DFT results

At the PBEsol level, ordered SnSe0.5Te0.5 (Pmmn, orthorhombic) shows a formation enthalpy of -0.36 eV atom⁻¹.
At the rVV10 level, Sn3NbS2Se3 (P3m1) shows an electronic DOS in a window of about ±0.2 eV centered on the Fermi energy of 0.403 states/eV per atom, a shear modulus (VRH average) of 13.17 GPa, an isotropic Young's modulus in the Voigt–Reuss–Hill (VRH) scheme of 34.99 GPa, a c11 of 80.08 GPa, a c12 of 38.97 GPa and a c13 of 16.06 GPa.
At the PBEsol level, InGa6P7 (Imm2) (remark: doubtful) shows an electron effective mass m* of 0.32 mₑ.
According to vdW-DF-cx, BiPtLaO6 (P312, trigonal) has a formation enthalpy of -1.64 eV atom⁻¹.